DFT results

According to r²SCAN, a Zn atom (neighbours O at 1.94, 1.95, 1.95 and 2.26 Å; nearest metal Zn at 3.15 Å; 2.22 Å from the defect) at an O vacancy (charge +2; the missing O was bonded to 2 Ga and 1 Zn; nearest metals Ga at 2.1 Å, Zn at 2.2 Å, Ga at 2.6 Å, Zn at 3.0 Å and In at 3.2 Å) in amorphous InGaZnO4 (a-InGaZnO4) (remark: such values missed their lab check; a learned potential made the glass) has a quadrupole coupling C_Q of ⁶⁷Zn of 27.6 MHz and a field-gradient asymmetry η of 0.06. According to r²SCAN, sodium interstitial in amorphous Si2N2O (Fermi level at mid-gap) (remark: not checked against measurements; a learned potential made the glass; the guest binds to a flaw of the glass in some cells) has a most stable charge state of 1 e. At the DD-r2SCAN level, C on the O site adjacent to a H interstitial in low quartz (silica) (in its lowest form at each charge) (remark: not checked against measurements) shows a lowest principal value of the elastic dipole (positive if it expands the crystal) (charge -1, Fermi level at the valence band top) of -0.4 eV, a middle principal value of the elastic dipole (positive if it expands the crystal) (charge -1, Fermi level at the valence band top) of 1.5 eV and a highest principal value of the elastic dipole (positive if it expands the crystal) (charge -1, Fermi level at the valence band top) of 8.0 eV. According to a collision-limit estimate on CCSD(T)//PBE0-D3(BJ), the gas-phase reaction RhCp(C4H6) → RhCp + butadiene (C4H6: butadiene) (remark: not checked against measurements) has a log10 of an upper bound on the high-pressure rate constant in s⁻¹ (200 °C) of -18.4, a log10 of an upper bound on the high-pressure rate constant in s⁻¹ (300 °C) of -11.7 and a log10 of an upper bound on the high-pressure rate constant in s⁻¹ (400 °C) of -6.9. According to rev-vdW-DF2//r2SCAN+rVV10, the removal of one surface atom as CF(g) on originally adsorbate-free diamond(100) with rows of non-buckled dimers in 2×1 order, with 15.8 F nm⁻² added by adsorption (1.01 nm² cell) (remark: not checked against measurements; an upper bound; r2SCAN+rVV10's magnetism here may be an artefact) has a removal energy (at the easiest site found, with any ligands taken from the surface) of 8.46 eV. According to RPBE//rev-vdW-DF2, SiBr2CH3(ads) → CH3(ads) + SiBr2(ads) on Si-terminated t-MoSi2(112) has an activation barrier from the adsorbed reactant of 1.89 eV. According to PBE0-D3(BJ)//ωB97X-D3(BJ), the gas-phase ion-pair formation e⁻ + SnMe3(GeH3) → SnMe2(GeH3)⁺ + CH3⁻ + e⁻ (remark: not checked against measurements) has a thermochemical threshold energy at 0 K of 9.30 eV. At the PBEsol on r2SCAN geometries level, a W interstitial in orthorhombic NiSi (nickel monosilicide) (space group Pnma) (remark: not checked against measurements; it pushes an atom of Ni off its site) shows a solution energy (against bulk W) of 2.73 eV. According to RPBE on rescaled r2SCAN geometries, interstitial N paired with F sitting off-centre in the Al vacancy in cubic Al (aluminum) (space group Fm-3m) (108-site supercell, 3.16 Å apart, sharing no host neighbours, F beside 3 Al, N beside 3 Al) (remark: not checked against measurements; takes r2SCAN's k-mesh correction, which is too large for this functional; may include binding to the vacancy beside F; the interaction reaches far, so further shells and periodic images may matter) has a binding energy (positive if they attract) of -0.508 eV. According to unimolecular rate theory on r2SCAN-D4//PBE0-D3(BJ), gaseous Si(CH3)3(OC(CF3)(CHC(CF3)(O))) (10 Pa in 100 Pa of N2) (remark: the same calculation in ωB97M-V missed its lab check on main-group rates; faster routes may be missing) has a log10 of an upper bound on the total one-step unimolecular decomposition rate in s⁻¹ (100 °C) of 0.5, a log10 of an upper bound on the total one-step unimolecular decomposition rate in s⁻¹ (200 °C) of 4.1, a log10 of an upper bound on the total one-step unimolecular decomposition rate in s⁻¹ (300 °C) of 6.2, a log10 of an upper bound on the total one-step unimolecular decomposition rate in s⁻¹ (400 °C) of 6.8 and a temperature at which an upper bound on the total one-step unimolecular decomposition rate reaches 0.01 s⁻¹ of 50 °C. According to ωB97M-V//ωB97X-D3(BJ), gaseous CH3C(CH2)(CH3)OH (remark: not checked against measurements) has an adiabatic ionization energy (the cation is rearranged) of 5.74 eV. At the binary-encounter-Bethe (BEB) theory on Hartree-Fock orbitals with an ωB97M-V threshold level, gaseous Re(OH)3 (name: trihydroxorhenium) (remark: not checked against measurements; Hartree-Fock's electronic state may differ from DFT's) shows a total electron-impact ionization cross section at 8 eV of 0.0177 Å², a total electron-impact ionization cross section at 10 eV of 0.270 Å², a total electron-impact ionization cross section at 12 eV of 0.702 Å², a total electron-impact ionization cross section at 15 eV of 1.47 Å², a total electron-impact ionization cross section at 20 eV of 3.33 Å² and a total electron-impact ionization cross section at 30 eV of 6.40 Å². According to r²SCAN, an O atom (neighbours Ga at 1.95 Å (which has 4 O), Ga at 1.96 Å (3 O), Zn at 1.97 Å (4 O), Zn at 2.15 Å (4 O); 1.69 Å from the defect) at an O vacancy holding one H (charge 0; as H on metal; the missing O was bonded to 3 Ga; nearest metals Ga at 1.7 Å, Ga at 1.9 Å, Ga at 2.1 Å, Zn at 2.6 Å and Zn at 3.4 Å) in Ga-Zn-O in the amorphous phase (Ga:Zn at. ratio 1:2) (remark: not checked against measurements; a learned potential made the glass; it may ionize in a larger cell; this form is never the stable one in HSE06) has an isotropic ¹⁷O hyperfine coupling of -71.2 MHz, a principal ¹⁷O hyperfine value (smallest in size) of -60.9 MHz, a principal ¹⁷O hyperfine value (middle in size) of -61.3 MHz and a principal ¹⁷O hyperfine value (largest in size) of -91.5 MHz. According to PBEsol on HSE06 geometries, As on Si's site in beta-Si3N4 (space group P63/m) (charge 0, spin 1/2, about Cs symmetry, nucleus: Si with 4 N at 1.72 to 1.74 Å, 5.87 Å from the atom with the most spin, mean of 2 alike) (remark: this charge is never the stable one) has a net spin on the atom (in its Voronoi cell) of 0.005 electrons. At the LAK ΔSCF on r2SCAN geometries level, an O atom (bonded to 4 Ti at 2.00 to 2.31 Å; 0.3 Å from the defect's centre; 0.3 Å into the electrode from the electrode's outer plane) at an N vacancy (in the electrode's outer plane) in a stack of MIM structure with a monoclinic HfO2(010) dielectric, TiN(001) electrodes and 7.5 × 10¹⁴ cm⁻² of excess O (remark: atoms' shifts narrowly missed their lab check; one small model of the interface; includes a wider rearrangement of the stack; atoms move off their sites) shows a core-level O 1s binding-energy shift (relative to the same atom without the defect) of 0.07 eV. At the rev-vdW-DF2 level, MoOBr2 adsorbed on Si-terminated Mo5Si3(110) shows a zero-point energy change on adsorption of 0.04 eV, a net Bader charge on the adsorbate of -1.48 e, a work function change on adsorption (one adsorbate per 1.01 nm²) of -0.13 eV and a highest harmonic wavenumber of the adsorbate of 639 cm-1.